- MgO (Fm-3m), interstitial H next to interstitial H, charge 0: DFT (r2SCAN) (remark: such values missed their lab check, which had only other elements; the frozen core may make Mg's shifts 10 to 20% too large) Mg 2p ΔBE (initial state, defective minus perfect crystal, 3-atom average at 1.9 Å from the defect center) 0.42 eV, initial-state shift in Mg 2p core-electron binding energy (ΔCEBE) from its perfect-crystal value, for a single atom 2.6 Å from the defect center 0.18 eV, Mg 2p ΔBE (initial state, defective minus perfect crystal, 3-atom average at 2.9 Å from the defect center) -0.22 eV